{"compound": "Hf0.25Zr0.75O2 with the monoclinic P21/c structure and 6.25% cationic substitution by Si", "system": "no applied stress, one SQS realization with cell contents Zr23Hf7Si2O64", "method": "HSE06 on r²SCAN+rVV10 geometries", "remark": "not checked against measurements; a more distorted form of the stress-free polar phase is lower", "energy of the highest filled state with respect to the polar Pca2_1 phase's, with the anions as the alignment reference [eV]": -0.01, "conduction band edge relative to that of the polar Pca21 phase, with levels aligned at the anions [eV]": -0.11}
{"compound": "wurtzite AlN(0001) capacitor with short-circuited Pt(111) electrodes", "system": "8 cation planes thick, fcc Pt strained to fit the film, single domain, with 1/3 O added for each outermost cation at its top interface, polarized toward the top interface, planes counted from the interface that the polarization points away from", "method": "r²SCAN+rVV10", "remark": "not checked against measurements; an electrode reconstructed; an interface reacted", "average cation Bader charge in cation layer 1 [e]": 2.40, "average cation Bader charge in cation layer 2 [e]": 2.40, "average cation Bader charge in cation layer 3 [e]": 2.40, "average cation Bader charge in cation layer 4 [e]": 2.40, "average cation Bader charge in cation layer 5 [e]": 2.40, "average cation Bader charge in cation layer 6 [e]": 2.40}
{"compound": "RhAl", "space_group": "Pm-3m", "system": "in tension along [100], other stresses relaxed", "method": "RPBE", "remark": "past the first instability in r2SCAN", "σ_true at 57.5% tensile strain [GPa]": 38.0, "σ_true at 60% tensile strain [GPa]": 37.5, "σ_true at 62.5% tensile strain [GPa]": 36.8}
{"compound": "uncovered Nb(110) surface", "system": "reaction ZnEt2 → ZnEt* + Et* (dissociative adsorption), lateral cell area of 1.23 nm²", "method": "r²SCAN+rVV10", "remark": "not checked against measurements", "adsorption energy before reaction (negative if bound) [eV]": -1.81, "energy of reaction, from isolated reactants to product [eV]": -2.85, "ΔE_rxn from the separated reactants to the product, at the most favourable site found [eV]": -2.90}
{"compound": "hydroxylated monoclinic ZrO2(-111), with 2.3 terminal OH, 2.3 bridging OH and 2.3 H2O per nm²", "system": "surface Zr atom (bonded to 6 O and H; 2.0 Å below the adsorbate-free surface's top heavy atom) beside the adsorbed product of the step O-H* + SiH3(NiPr2) → O-SiH3* + HNiPr2, coverage 0.75 per nm²", "method": "PBEsol ΔSCF on r²SCAN+rVV10 geometries", "remark": "its lab check passed, but had no case like this; its calibration, in a metal, may not carry over; the product may have lower forms; less sure for a transition metal in a compound", "EB(Zr 3d5/2) (adsorbate-free surface E_vac = 0, calibrated to one experimental line) [eV]": 186.05}
{"compound": "β-Si3N4(10-10) with 4.5 NH2 and 4.5 NH per nm²", "system": "band of the Si-N stretch of NH bonded to Hf and Si (mixed with the Si-N stretch of NH2 bonded to Si; one mode per cell) at the reacting site after the step N-H* + HfCl4 → N-HfCl3* + HCl, 1.3 nm² cell", "method": "rev-vdW-DF2", "remark": "the product may have lower forms", "average length of the stretching bonds [Å]": 1.720}
{"compound": "B2 Nb1", "space_group": "P6/mmm", "system": "neutral Nb vacancy (V_Nb), Nb chemical potential set to that of the pure element", "method": "PBEsol on rescaled r²SCAN geometries", "remark": "not checked against measurements; the real crystal is probably full of vacancies, unlike this ideal one", "ΔEf [eV]": 1.9}
{"compound": "wurtzite AlN", "space_group": "P63mc", "system": "Hf on Al's site, charge -1, spin 1, about Cs symmetry, nucleus: Al with 4 N at 1.81 to 1.90 Å, 3.24 Å from the atom with the most spin, mean of 2 alike", "method": "r²SCAN on HSE06 geometries", "remark": "the ground state is unsure; the sign means little, as η is near 1", "aluminum-27 nuclear quadrupole coupling eQV_zz/h [MHz]": 3.40}
{"compound": "Mo(110) (clean surface)", "system": "C atom (bonded to H and 2 C, and to 2 Mo of the surface; one of 3 alike) of intact adsorbed MgCp2, adsorbed at a surface density of 0.89 × 10¹⁴ per cm²", "method": "RPBE ΔSCF on r²SCAN+rVV10 geometries", "remark": "its lab check passed, but had no case like this; partly dissociated, with a bond stretched by over 18%", "C 1s core-level binding energy relative to EF (calibrated against one experimental peak) [eV]": 284.16}
{"compound": "the reaction N2H4* → 2 NH2* on Ru(10-15) precovered with 8.9 NH per nm²", "system": "1.35 nm² cell", "method": "harmonic transition-state theory on rev-vdW-DF2", "remark": "this method missed its lab check on clean surfaces' barriers; the layer rearranges into a higher form than its reference, and a lower one may exist", "log10(k1/s⁻¹), forward step, T = 200 °C": 7.2, "log10(k1/s⁻¹), forward step, T = 300 °C": 8.2, "log10(k1/s⁻¹), forward step, T = 400 °C": 8.9, "lg(k_rev/s⁻¹) at 300 °C, site-normalised, unit coverages": -11.7}
{"compound": "Σ31 (51-60) twin boundary in WC-type TaN", "method": "LAK + Landauer transport", "remark": "the same calculation in r2SCAN missed its lab check on pure metals' clean boundaries; a lower structure may exist; sensitive to the cell, as the crystal has few channels", "AR [fΩ m²]": 335, "mean electron reflection probability [%]": 90.6, "area-normalized Landauer conductance [×10¹⁵ S/m²]": 0.002706}
{"compound": "Ru-decorated Σ9 (114)[1-10] symmetric tilt grain boundary in fcc Cu", "system": "substituted for Cu, areal solute concentration 0.92 atoms/nm²", "method": "PBEsol + Landauer transport", "remark": "the same calculation in r2SCAN missed its lab check on pure metals' clean boundaries; a lower structure may exist; may not be converged", "ΔRA relative to the clean boundary [fΩ m²]": 0.131, "AR [fΩ m²]": 0.248, "mean electron reflection probability [%]": 22.0, "area-normalized Landauer conductance [×10¹⁵ S/m²]": 0.8857}
{"compound": "Mo1 P1", "space_group": "P-6m2", "system": "(0001) slab, WC-type structure, 15.9 Å slab, cut between atomic planes 1.59 Å apart, with P outermost on one side and Mo on the other, reconstructed in a cell of 6.47 × 6.47 Å at 60°, on the side cut with Mo outermost, for the P atom 2.09 Å below the outermost atom", "method": "DFT (r2SCAN)", "net Bader charge [e]": -1.06, "minimum P-Mo distance [Å]": 2.32}
{"compound": "clean InP(110) slab", "system": "surface In atom (bonded to 3 P, and to Cl of the adsorbate; 0.5 Å below the adsorbate-free surface's top heavy atom) beside intact adsorbed SiMe3Cl, adsorbed at a surface density of 0.68 × 10¹⁴ per cm²", "method": "r²SCAN on r²SCAN+rVV10 geometries", "net Bader charge of the indium atom in the ground state [e]": 0.93, "final-state Bader charge of In, including the core-hole charge [e]": 1.08}
{"compound": "the fourth transition state in the aqueous cleavage of the Si-Ge bond of Si(GeH3)(OH)2-GeH3 (a cluster model of SiGe) by HF with HCl", "system": "3 further explicit waters, etchant at 1 mol/L, its parts already together, associative path; at this point: 2 H transfers", "method": "B3LYP-D4/C-PCM", "distance between the central Si and the leaving Ge [Å]": 4.120, "magnitude of the imaginary frequency ν‡ [cm⁻¹]": 812}
{"compound": "aqueous-phase [Hg(C2H7NO)(OH)]+", "system": "T-shaped, singlet, ligand bound by 1 alcohol OH and 1 amine N, protonated at coordinated alcohol O; ligand, in any protonation state: ethanolamine", "method": "ωB97M-V/SMD//B3LYP-D4 with 12 explicit outer waters", "total IAO charge of the explicit outer hydration shell [e]": -0.02}
{"compound": "gaseous Al(vinyl)2", "system": "name: divinylaluminium", "method": "binary-encounter-Bethe (BEB) theory on G0W0 levels//ωB97X-D3(BJ)", "remark": "not checked against measurements", "E(σ_max) for electron-impact ionization [eV]": 64}
{"compound": "HfZrO4", "space_group": "Pc", "system": "vacancy of O next to a vacancy of Zr, on the O site with 2 Hf + 1 Zr neighbours at a mean 2.11 Å, net spin 0 μB at charge +2 and 1 μB at charge +1, in a metastable form at charge +2", "method": "hybrid DFT (HSE06)", "remark": "a lower electronic state was found; one charge would lose its carrier to a band; the host also self-traps holes; such energies were too low in their lab check", "E_opt (vertical), hole photoionization to the valence band from charge +2 [eV]": 1.68}
{"compound": "rutile SnO2", "space_group": "P42/mnm", "system": "Ga–F complex (Ga_Sn–F_O), ground-state configuration in each charge state", "method": "hybrid DFT (HSE06)", "remark": "the supercell may bias an open shell's anisotropy; not checked against measurements", "dΔE_f/dε for (001) in-plane biaxial strain (positive in tension), q = +1, εF = 0 at the VBM [meV/%]": 35, "∂E_form/∂ε for [100] uniaxial loading with free lateral relaxation, tensile strain positive, charge +1, Fermi energy at the VBM [meV/%]": 7}
{"compound": "the gas-phase dissociation Y(NCO)3⁺ → Y(NCO)2 + NCO⁺", "method": "ωB97M-V//ωB97X-D3(BJ)", "remark": "not checked against measurements", "dissociation energy D_0 [eV]": 6.84}
{"compound": "SiF3I/HfSi(210) adsorption system (Si-terminated surface, crystal axes chosen so that b < c < a)", "method": "r²SCAN+rVV10//rev-vdW-DF2", "remark": "the same calculation in rev-vdW-DF2 missed its lab check", "ΔE_ads (negative for stable adsorption) [eV]": -0.75, "energy of formation from HF(g), SiH4(g), HI(g) and H2(g) [eV]": -5.48}
{"compound": "second transition state in the aqueous cleavage of the Si-O bond of Si(OH)3-OSi(CH3)3 (a cluster model of a silylated oxide or low-k film) by water", "system": "3 further explicit waters, in pure water, associative path; at this point: H transfer", "method": "B3LYP-D4/C-PCM", "distance between the central Si and the leaving O [Å]": 1.812, "magnitude of the imaginary frequency ν‡ [cm⁻¹]": 358}
{"compound": "amorphous phase of Mo45N30O25", "system": "melt-quenched, static structure", "method": "LDA + Kubo-Greenwood on PBEsol geometries", "remark": "the same calculation in r2SCAN missed its lab check on glasses; the true value may be far higher, owing to localization; a learned potential made the glass", "zero-temperature resistivity [uOhm cm]": 320}
{"compound": "pristine (100) facet of MgO", "system": "one impact of a neutral 25 eV Ar atom, normal incidence (polar angle 0°), impact parameter 0.1 Å to the highest atom (O), 0.09 Å to top O and 0.10 Å to Mg 2.1 Å below the top, slab temperature 0 K", "method": "r²SCAN molecular dynamics", "remark": "not checked against measurements; one trajectory, not a mean", "number of ruptured substrate bonds in the final configuration": 0.00}